Simulation summary

monoclinic SnGeS2(010) surface [Cm], 7.8 Å thick film by SevenNet-l3i5 (machine-learned potential) => surface energy 0.19 J/m2
tetragonal thallium gallium telluride (TlGaTe2) [I4/mcm], (101) facet, 5.3 Å thick film by LAK (remark: doubtful: it includes the strain energy of another functional's geometry) => surface energy 0.13 J/m2
CuPt-ordered In2PAs [R3m], (11-20) surface, 6.3 Å film by DFT-LDA (remark: doubtful: it includes the strain energy of another functional's geometry) => surface energy 0.75 J/m2
orthorhombic HfZrSi2(100) surface [Pmn2_1], 5.6 Å thick film by PET-OMAD-S (machine-learned potential) => surface energy 1.97 J/m2
RuIr [R-3m], (10-11) surface, 7.0 Å film by GGA-PBE => surface energy 2.66 J/m2
gray antimony (Sb), (0001) facet, 18.4 Å thick film by GGA-PBEsol => surface energy 0.28 J/m2
tetragonal NiCuAl2(110) surface [P4/mmm], 4.1 Å thick film by GGA-PBEsol => surface energy 1.51 J/m2
t-hafnium oxide(100) surface, 3.6 Å thick film by RPBE (remark: doubtful: it includes the strain energy of another functional's geometry) => surface energy 0.65 J/m2
L21 Co2FeSi(110) surface, 7.8 Å thick film by SevenNet-l3i5 (machine-learned potential) => surface energy 1.72 J/m2
ZrTiGe2Si2 [C2], (100) surface, 8.7 Å film by PET-MAD-S 1.6 (machine-learned potential) => surface energy 1.40 J/m2
monoclinic Si2GeN4(010) surface [P2_1/m], 4.5 Å thick film by GGA-PBEsol (remark: doubtful: it includes the strain energy of another functional's geometry) => surface energy 2.68 J/m2
CaMn2P2 [P-3m1], (11-20) surface, 5.6 Å film by GGA-PBE (remark: doubtful: it includes the strain energy of another functional's geometry) => surface energy 1.26 J/m2
orthorhombic Ni2GeSi(010) surface [Pmc2_1], 5.6 Å thick film by PET-OMat-S (machine-learned potential) => surface energy 1.79 J/m2
AgCl [P63mc], (10-10) surface, 7.3 Å film by GGA-PBE (remark: doubtful: it includes the strain energy of another functional's geometry) => surface energy 0.12 J/m2
orthorhombic Hf3CN2(001) surface [Immm], 19.3 Å thick film by SevenNet-l3i5 (machine-learned potential) => surface energy 1.91 J/m2
hexagonal NbMoN2(11-20) surface [P-6m2], 5.9 Å thick film by SevenNet-l3i5 (machine-learned potential) => surface energy 1.51 J/m2
rhombohedral alumina (Al2O3) [R3m], (11-20) facet, 6.0 Å thick film by r²SCAN => surface energy 1.29 J/m2; vs observed: Al2O3 (phase not stated): mean surface energy 0.9 J/m²
D022 NbGa3(100) surface, 3.8 Å thick film by GGA-PBEsol => surface energy 1.84 J/m2
MnP-type platinum silicide(001) surface, 11.8 Å thick film by GGA-PBEsol => surface energy 1.71 J/m2
rhombohedral Li4CdP2(11-20) surface [R-3m], 10.9 Å thick film by GGA-PBE => surface energy 0.50 J/m2
monoclinic OsSbS(001) surface [P2_1/c], 8.7 Å thick film by GGA-PBE (remark: doubtful: it includes the strain energy of another functional's geometry) => surface energy 1.30 J/m2
SrHfO3 [Pnma], (100) surface, 8.6 Å film by DFT-LDA (remark: doubtful: it includes the strain energy of another functional's geometry) => surface energy 1.67 J/m2
MnP-type NiSi [Pnma], (100) surface, 13.0 Å film by vdW-DF-C09 (remark: doubtful: it includes the strain energy of another functional's geometry) => surface energy 2.70 J/m2
MgCuAl2 [Cmcm], (001) surface, 7.1 Å film by PW91 (remark: doubtful: it includes the strain energy of another functional's geometry) => surface energy 1.28 J/m2